| Crystal | Space group | System | Theory | Density ρ [g cm⁻³] | ⟨d_NN⟩ [Å] | Cell parameter a [Å] | Cell parameter along the c axis [Å] |
|---|---|---|---|---|---|---|---|
| trigonal ordered W0.5Mo0.5O3 | P3m1 | P3m1 configuration, 33% heteroatomic pairs | DFT-HSE06 | 5.577 | 1.763 | 5.389 | 13.35 |